Computed values

Crystal & Space group & Theory & Total magnetic moment per atom [μB per atom] \\
\hline
Au₉MnTaHf & I4/mmm, #139 & GGA-PBEsol & 0.43 \\